{"formula": "orthorhombic BiOF", "sg": "Pbcm", "xc": "r²SCAN", "energy of formation [eV/atom]": -2.0}
{"formula": "monoclinic Pt2Co2GeSi3", "sg": "Pm", "xc": "LAK", "remark": "doubtful: it includes the strain energy of another functional's geometry", "energy of formation [eV/atom]": -0.3}
{"formula": "PdNiSn2", "sg": "Pmn21", "xc": "MACE-MPA-0 (machine-learned potential)", "energy of formation [eV/atom]": -0.3}
{"formula": "trigonal Li2NbOF5", "sg": "P31", "xc": "PBE", "energy of formation [eV/atom]": -3.0}